single Al adatom on the Ag(100) surface
functional: PBEsol
remark: the same calculation in r2SCAN+rVV10 missed its lab check on metal adatoms
adatom binding energy relative to the free atom (negative = bound): -3.468 eV

amorphous multicomponent oxide with In, Ga and Zn cations in a mole ratio of 1:4:1, 48 Ga atoms, sample 3, generated by quenching, no defect introduced
functional: r2SCAN
remark: such values missed their lab check; a learned potential made the glass
average magnitude of the ⁷¹Ga quadrupole coupling constant C_Q over all Ga atoms: 15.8 MHz
average magnitude of C_Q(⁷¹Ga) for the 31 Ga atoms bonded to 4 O: 16.7 MHz
average magnitude of C_Q(⁷¹Ga) for the 16 Ga atoms bonded to 5 O: 14.5 MHz

pristine GaAs (110) facet, surface As atom (bonded to 3 Ga, and to B of the adsorbate; 0.3 Å below the adsorbate-free surface's top heavy atom) beside intact adsorbed BCl3, 0.74 nm⁻² coverage
functional: HSE06 ΔSCF on r²SCAN+rVV10 geometries
remark: its lab check passed, but had no case like this
XPS chemical shift of As 3d5/2 from the substrate component: 0.50 eV

lanthanum on the aluminum site near the interface of a-Al2O3 on a-InGa3Zn2O8, site in the amorphous InGa3Zn2O8 film, 0.4 Å off interface 1, CN = 5 (O)
functional: HSE06
remark: one site in one model; includes a wider rearrangement of the stack; involves a charge at which the stack's own anions bond to each other; not converged with the cell's size
+2/0 CTL referenced to the VBM of amorphous InGa3Zn2O8: 1.71 eV
E_c − E(+2/0), amorphous InGa3Zn2O8: 1.15 eV
+2/0 CTL referenced to the VBM of amorphous Al2O3: 1.45 eV
E_c − E(+2/0), amorphous Al2O3: 3.99 eV

SiH2Cl2 adsorbed on a bare IrO2(110) slab, adsorbed as the whole molecule, 0.83 per square nanometre
functional: rev-vdW-DF2
remark: the thin slab distorts; at best metastable, as a reacted form is lower in r2SCAN+rVV10
shortest interfacial Cl-Ir bond, adsorbate Cl to substrate Ir: 2.44 Å

gas-phase abstraction pathway from MoCl4 + GeH3 to MoCl3 + GeH3Cl
functional: transition-state theory with Eckart tunneling on PW6B95-D3(BJ)//ωB97X-D3(BJ)
remark: not checked against measurements; overstated, as the saddle lies below the reactants
log₁₀ of the rate coefficient in cm³ molecule⁻¹ s⁻¹ at 100 °C in the high-pressure limit: -10.4
log₁₀ of the rate coefficient in cm³ molecule⁻¹ s⁻¹ at 200 °C in the high-pressure limit: -11.1
log₁₀ of the rate coefficient in cm³ molecule⁻¹ s⁻¹ at 300 °C in the high-pressure limit: -11.5
log₁₀ of the rate coefficient in cm³ molecule⁻¹ s⁻¹ at 400 °C in the high-pressure limit: -11.8

gas-phase ligand exchange Sc(MeCp)3 + Al(CH3)3 → Sc(MeCp)2(CH3) + Al(MeCp)(CH3)2
functional: PBE0-D3(BJ)//ωB97X-D3(BJ)
remark: not checked against measurements
ΔH_rxn at 298 K: 46.9 kJ mol⁻¹

bare Ni(111) surface, ordered monolayer of the amine C18H39N (R-NH2 → RNH2*, R = octadecyl), grafting density 4.81 molecules/nm², 1 per simulation cell
functional: rev-vdW-DF2
remark: this kind of calculation missed its lab check
monolayer height, measured from the uncoated surface's highest atom to the molecules' highest atom with H omitted: 21.2 Å

clean Mo(110) surface, surface Mo atom (bonded to 10 Mo, and to S of the adsorbate; level with the adsorbate-free surface's top heavy atom) beside intact adsorbed COS, 0.89 nm⁻² coverage
functional: r²SCAN ΔSCF on r²SCAN+rVV10 geometries
remark: its lab check passed, but had no case like this; partly dissociated, with a bond stretched by over 18%; at best metastable, as a reacted form is lower
Mo 3d5/2 core-level binding energy (CLBE, Fermi-level reference, aligned to one measured peak): 227.64 eV
XPS chemical shift of Mo 3d5/2 from the substrate component: -0.26 eV
initial-state term of ΔE_B(Mo 3d5/2) relative to the substrate line: -0.13 eV
Mo 3d5/2 core-level shift from the substrate line (final-state part only): -0.13 eV

wurtzite AlN [P63mc], S on N's site next to a vacancy of Al, charge +1, spin 3/2, about Cs symmetry, nucleus: S with 3 Al at 2.26 to 2.30 Å, part of the defect, 2.93 Å from the atom with the most spin
functional: r²SCAN on HSE06 geometries
remark: the ground state is unsure
³³S nuclear quadrupole coupling constant: -4.38 MHz
spin-up minus spin-down electron count in the atom's Voronoi cell: 0.168 electrons

hydroxylated α-Al2O3(0001), with 15.3 bridging OH per nm², C atom (in C4H10AlO; bonded to H, O and 2 C) of the adsorbed product of the step O-H* + AlMe2(OiPr) → O-AlMe(OiPr)* + CH4, coverage 0.73 per nm²
functional: r²SCAN ΔSCF on r²SCAN+rVV10 geometries
remark: not checked against measurements; the product may have lower forms
C 1s XPS chemical shift vs. C bonded to H, O and 2 C in gaseous dimethylaluminium isopropoxide: -1.72 eV
initial-state part of the C 1s shift (relative to C bonded to H, O and 2 C in gaseous AlMe2(OiPr)): -0.94 eV

an interstitial N2 molecule in amorphous In-Ga oxide (In:Ga = 2:1), mean over sites beside voids
functional: HISS + transition-state theory with r²SCAN prefactors
remark: a learned potential made the glass; not checked against measurements; a lower hop is often missed; one hop doesn't show how mobile it is
lg of the lowest-barrier N2 hop rate in s⁻¹ at 100 °C and charge 0: -18.2
lg of the lowest-barrier N2 hop rate in s⁻¹ at 250 °C and charge 0: -9.4
lg of the lowest-barrier N2 hop rate in s⁻¹ at 400 °C and charge 0: -4.6

amorphous Si3N4 (NH2: 4.3 nm⁻², NH: 4.3 nm⁻²), C atom (in a molecule with no bond to the surface; bonded to 3 H and C; one of 2 alike) of intact adsorbed Ru(EtCp)2, 0.86 nm⁻² coverage
functional: r²SCAN on r²SCAN+rVV10 geometries
remark: one small patch, and a learned potential made the glass; the surface is metastable, as it has a lower form
net Bader charge of the carbon atom in the ground state: 0.05 e
final-state Bader charge of C, including the core-hole charge: -1.10 e
adsorbate's uptake of Bader electrons in response to core ionisation (overstates the charge transfer): 0.06
difference between the highest and lowest initial-state C 1s shifts of like atoms: 0.14 eV

silanol-terminated SiO2 (α-cristobalite, (101) face) with 4.9 single ≡Si–OH sites per nm², surface O atom (bonded to Si, and to Si of the adsorbate; 0.1 Å above the adsorbate-free surface's top heavy atom) beside the adsorbed product of the step O-SiMe2(NMe2)* + O3 → O-SiMe(NMe2)(OOOMe)* (earlier: SiMe2(NMe2)2 binds at O-H and loses NMe2 as HNMe2), 0.61 nm⁻² coverage
functional: r²SCAN on r²SCAN+rVV10 geometries
remark: the product may have lower forms
net Bader charge of the oxygen atom in the ground state: -1.63 e
final-state Bader charge of O, including the core-hole charge: -0.91 e

α-GaN, Pb incorporated on the Ga sublattice (Pb_Ga), charge -1, atom: N with 3 Ga at 1.89 Å and 1 Pb at 2.41 Å, 2.4 Å from the defect
functional: HSE06 ΔSCF on r²SCAN geometries
remark: such values missed their lab check
N 1s BE shift vs. pristine crystal: -1.63 eV

a-InGaZnO4 (cooling rate 270 K/ps), interstitial H (charge -1; with two electrons trapped on metals)
functional: r2SCAN
remark: not checked against measurements; a learned potential made the glass; without the cell's charged background, about 0.2 eV higher per unit of positive charge; with the core hole its sign may differ; some sites may ionize in a larger cell; some sites aren't minima in HSE06; most sites include a lasting rearrangement of the glass; most sites are probably less stable than at charge +1
mean of 34 per-site averages of the initial-state O 1s XPS binding energy shift for non-hydroxyl oxygen within 4 Å of the defect, with respect to the same atoms in its absence: -0.05 eV
defect-induced change in the average initial-state 1s binding energy of the same non-hydroxyl oxygen atoms within 4 Å of the defect (minimum across 34 sites): -0.31 eV
ΔBE(O 1s) (initial state, with defect minus without for the same atoms, mean over non-OH O at r ≤ 4 Å from the defect, max over 34 sites): 0.21 eV

(01-12) CrF3 at the fivefold site, reaction Cr(hfac)2* + F* → Cr vacancy + CrF(hfac)2(g) at a top Cr atom (originally bonded to 5 F), cell area 1.27 nm²
functional: HSE06-D3(BJ)//r²SCAN+rVV10
remark: not checked against measurements; a state may be metastable; includes a rearrangement of the surface
E_des of the etch product: 4.76 eV

the reaction HI* → H* + I* on Ru(0001) precovered with 11.8 F per nm², 1.02 nm² cell
functional: optB88-vdW//rev-vdW-DF2
remark: the same calculation in rev-vdW-DF2 missed its lab check on clean surfaces' barriers; any barrier to entering the layer is left out
TS energy vs. gas-phase reactant: 0.04 eV

tetragonal (P42/nmc) ZrO2 co-doped with 6.25 at.% Sr and 6.25 at.% W (cation basis), 0 GPa, Zr28Sr2W2O64 quasirandom supercell, single configuration
functional: PBEsol
remark: the same calculation in r2SCAN+rVV10 missed its lab check
energy relative to the polar orthorhombic Pca2_1 phase: -15.3 meV per formula unit

H/Si(001)-(2×1) (fully covered apart from the reacting sites), band of the symmetric B-Cl stretch of Cl bonded to B (mixed with the motion of the slab's own bonds; Si-B stretch of B bonded to two Cl and Si; one mode per cell) at the reacting site after the step BCl3(g) → BCl2* + Cl* (at the two atoms of one dimer (bare Si and bare Si)), simulation cell of 2.4 nm²
functional: r²SCAN+rVV10
remark: the product may have lower forms
assigned motion's contribution to the vibrational band: 37 %

tetragonal (P42/nmc) HfO2 co-doped with 3.12 at.% Y and 3.12 at.% V (cation basis), 0 GPa, Hf30YVO64 quasirandom supercell, single configuration
functional: LDA
remark: not checked against measurements; the tetragonal cell is distorted, and is tetragonal only on average
smallest pseudocubic lattice constant: 5.017 Å
intermediate pseudocubic lattice constant: 5.023 Å
longest pseudocubic axis: 5.132 Å

non-defective Si-O bond near the SiO2-on-Si0.75Ge0.25(001) interface (Si0.75Ge0.25 strained to Si), 0.8 Å into the amorphous SiO2 from interface 1, total charge 0, reaction: Si-O + HF → Si-F + H-O
functional: r²SCAN+rVV10
remark: one path at one site in one model; not checked against measurements
IS energy referenced to the separated reactants, neutral site and gas-phase HF: -0.36 eV
apparent activation energy relative to the separated neutral site and gas-phase HF: 1.36 eV
energy change from the isolated neutral site and gaseous HF to the final state: 0.96 eV

isolated W adatom on one Ru layer pseudomorphic with Pt(111)
functional: PBEsol
remark: not checked against measurements; the adatom is metastable, as it's lower once it enters or rearranges the surface; the added element's arrangement is assumed
E_d (hopping, easiest direction): 0.475 eV
E_a (exchange mechanism, adatom with surface atom): 0.829 eV

orthorhombic (Pca2_1) ZrO2(001) ferroelectric capacitor with W(110) electrodes at zero bias, 8 cation planes thick, bcc W strained to fit the film, abrupt single-domain model, polarization counted from cubic fluorite, with 1/2 F added for each outermost cation at its top interface, polarized away from the top interface
functional: HSE06 band edges on the r²SCAN+rVV10 line-up
remark: this method missed its lab check
Φ_n (P pointing away from the interface): 1.71 eV
electron barrier height for polarization directed toward the interface: 2.30 eV
hole SBH at the interface on the tail side of the polarization vector: 3.84 eV
p-type Schottky barrier with polarisation pointing towards the interface: 3.25 eV

clean Ta(110) surface, surface Ta atom (bonded to 10 Ta, and to Zn of the adsorbate; level with the adsorbate-free surface's top heavy atom; one of 3 alike) beside reacted ZnEt2 (split into C2H5Zn (on Ta) and C2H5 (on Ta)), 0.81 nm⁻² coverage
functional: r²SCAN on r²SCAN+rVV10 geometries
remark: other products may be lower
net Bader charge of the tantalum atom in the ground state: -0.04 e
final-state Bader charge of Ta, including the core-hole charge: -0.76 e
difference between the highest and lowest initial-state Ta 4f7/2 shifts of like atoms: 0.06 eV

PbF2 in its bulk form [Fm-3m], etch reaction PbF2(s) + 2 NH3(g) → PbF2(NH3)2(g)
functional: RPBE//r²SCAN+rVV10
remark: only r2SCAN+rVV10 has a lab check's verdict
ΔE_rxn per atom removed (overall reaction): 0.39 eV

aqueous Si-O bond cleavage of Si(OH)3-OH by HF plus H3PO4, with 3 extra water molecules treated explicitly, 1 mol L⁻¹ preassembled etchant, via an associative pathway
functional: LC-ωPBE-D3(BJ)/SMD//B3LYP-D4
remark: this method missed its lab check
G_rel of intermediate 2 (adduct, 25 °C, reference: reactants at infinite separation): 17.9 kJ mol⁻¹
relative free energy ΔG of the adduct INT3 at 25 °C with the separated reactants as reference: 22.9 kJ mol⁻¹

4H-CSi, Si-vacancy pair (Si_C–V_C), 4H polytype, charge +1, C1 symmetry, atom: the defect's Si, with 4 Si as neighbours
functional: r2SCAN
largest eigenvalue of the on-site force-constant matrix (all other atoms held fixed): 27.4 eV/Å²
self-force constant along the middle principal axis with the rest of the lattice frozen: 25.8 eV/Å²
on-site IFC (softest axis, other atoms fixed): 21.6 eV/Å²

reaction ZrHCpCl2* → ZrCpCl2* + H* on Al-terminated D023-ZrAl3(110)
functional: optB88-vdW//rev-vdW-DF2
remark: this method puts whole depositions too far uphill
energy of reaction with all species adsorbed separately: 0.21 eV

NO on hydroxylated m-HfO2(-111) (2.3 terminal OH, 2.3 bridging OH, 2.3 H2O per nm²), adsorbed as the whole molecule, 0.76 per square nanometre
functional: r²SCAN+rVV10
remark: not checked against measurements
adsorption energy (negative if bound): -0.55 eV

Hf on Si's site near the interface of monoclinic HfO2(001) on amorphous SiO2, site in the amorphous SiO2 film, 0.9 Å off interface 2, CN = 4 (O)
functional: HSE06
remark: one site in one model; one charge is only metastable; this method missed its lab check
(-1/-2) charge transition level above the VBM of monoclinic HfO2: 6.26 eV
(-1/-2) trap depth below the conduction band of monoclinic HfO2 (E_C − E_T): -0.58 eV
-1/-2 CTL referenced to the VBM of amorphous SiO2: 6.87 eV
E_c − E(-1/-2), amorphous SiO2: 0.60 eV

hexagonal BN, Al-B pair (Al_B–B_N), at the measured lattice, charge +3, spin 1/2, about Cs symmetry, nucleus: N with 3 B at 1.43 to 1.49 Å, 3.17 Å from the atom with the most spin, mean of 2 alike
functional: HSE06
isotropic hyperfine parameter A_iso of ¹⁴N: 1.34 MHz
¹⁴N anisotropic hyperfine constant b (A∥ = a + 2b): 1.39 MHz
¹⁴N nuclear quadrupole coupling constant: 0.91 MHz
EFG asymmetry (V_xx − V_yy)/V_zz: 0.61
spin-up minus spin-down electron count in the atom's Voronoi cell: 0.024 electrons
s-orbital spin population in the atom's PAW sphere: 0.001 electrons